DFT results

Q: What does PBEsol give for V(As) (q = 0) (site 5 of 6) in ordered In0.125Al0.875As (Pmm2) (32-atom cell, from the pure elements)?
A: The energy of formation is 4.03 eV.

Q: What does LDA give for a (110)-oriented surface of RuRhAl2 (Fm-3m) (4.2 Å film) (remark: doubtful: it includes the strain energy of another functional's geometry)?
A: The surface energy is 2.71 J m⁻².

Task: estimate the WC result for cesium manganese chloride (CsMnCl3) (Pm-3m).
Answer: maximum local spin moment 4.248 μ_B

Q: What does EAM (force field) give for Zr4Ti4Cu3Ag (I4mm) (remark: doubtful: it relaxed to a cell whose proportions differ from the given one's by over 8%)?
A: The Debye temperature from elastic constants is 274.5 K.